Simulation summary

| Compound | Space group | System | Functional | Remark | DOS near E$_F$ (about ±0.4 eV) [states/eV per atom] |
|---|---|---|---|---|---|
| NbW2MoSe8 | Imm2 | +2.25% biaxial strain in the (010) plane, other dimensions held | r2SCAN | doubtful | 0.258 |